Simulation summary

MgBeTe₂ (space group I-42d) by r2SCAN+rVV10 → vibrational free energy (50 K) 39 meV/atom, vibrational free energy (100 K) 35 meV/atom, vibrational free energy (200 K) 16 meV/atom, vibrational free energy (298 K) -13 meV/atom, vibrational free energy (600 K) -142 meV/atom, vibrational free energy (1000 K) -371 meV/atom
wurtzite MgTe (space group P63mc) by r2SCAN+rVV10 and r2SCAN → strongest Raman line 238 cm-1, strongest Raman line percent of area 63, strongest Raman line efficiency 16 ×10⁻⁹ per cm per sr, total Raman efficiency 26 ×10⁻⁹ per cm per sr, mean electronic permittivity 4.96
Ho3Cu3Sb4 (space group I-43d) by r²SCAN → mean on site force constant (Ho) 90 N/m, mean on site force constant (Cu) 100 N/m, mean on site force constant (Sb) 125 N/m
NaSm3SiS7 (space group P63) by r²SCAN (remark: 4f levels left out) → energy above hull 24 meV/atom, density 4.71 g/cm³ [expt.: density 4.935 g/cm³ (hexagonal, single crystal, calculated from cell, X-ray)]
InTe (space group Fm-3m) by r²SCAN → resistivity rise at 300 K 0.34 % per K, resistivity at 77 K 5.5 μΩ cm, resistivity of 8nm wire along best of three axes at 300 K 35 μΩ cm, current weighted mean free path at 300 K 5.3 nm, Drude lifetime at 300 K 4.5 fs, electronic thermal conductivity by Wiedemann Franz at 300 K 30 W/(m K)
Ca₅As₃ (space group P6₃/mcm) by r2SCAN+rVV10 → highest mode slope 7.1 cm-1/GPa, highest mode Gruneisen parameter 1.15, least Gruneisen parameter of modes from 50 cm-1 0.4, bulk modulus 44 GPa
BaSrAuSb (space group F-43m), holes by HSE06 + spin-orbit coupling → Seebeck coefficient at 300 K (doping 1e+18 per cm³) 517 μV/K, Seebeck coefficient at 300 K (doping 1e+19 per cm³) 320 μV/K, Seebeck coefficient at 300 K (doping 1e+20 per cm³) 141 μV/K, Seebeck coefficient at 300 K (doping 1e+21 per cm³) 53 μV/K
LiAlAs₂O₇ (space group C2) by r²SCAN → largest Pockels coefficient 3.90 pm/V, largest n3r 21.2 pm/V, largest n3r over the permittivity along the field 1.51 pm/V
Sr7Zr(BO3)6 (space group R-3), holes by r2SCAN + spin-orbit coupling (remark: The holes are so heavy that they may hop rather than move in bands, which the calculation assumes) → Seebeck coefficient at 900 K (doping 1e+18 per cm³) 847 μV/K, Seebeck coefficient at 900 K (doping 1e+19 per cm³) 649 μV/K, Seebeck coefficient at 900 K (doping 1e+20 per cm³) 451 μV/K, Seebeck coefficient at 900 K (doping 1e+21 per cm³) 252 μV/K
GaAlTe₃ (space group Cc), n-type carriers by r2SCAN + spin-orbit coupling (remark: The undoped crystal's own electrons and holes change the coefficient by 10 μV/K or more up to 10¹⁸ per cm³ at 900 K, and the second set's often at heavier doping and lower temperature too. Those values hang on the gap, and on giving electrons and holes the same relaxation time. r2SCAN usually makes a gap too narrow. HSE06 gives these bands a gap of 1.23 eV) → highest power factor over relaxation time (with a coefficient of at least 100 microvolt per K, 600 K) 13 ×10¹⁰ W/(m K² s), highest power factor over relaxation time (with a coefficient of at least 100 microvolt per K, 900 K) 29 ×10¹⁰ W/(m K² s)
HoBi₂O₄I (space group P4/mmm), temperature: 300 K by r²SCAN → median speed (heat carriers along the best direction) 1.7 km/s, median lifetime (heat carriers along the best direction) 10 ps
Ba₆TeS₅ (space group C2/m) by r2SCAN+rVV10 → mean phonon frequency (Ba) 87 cm-1, mean phonon frequency (Te) 96 cm-1, mean phonon frequency (S) 170 cm-1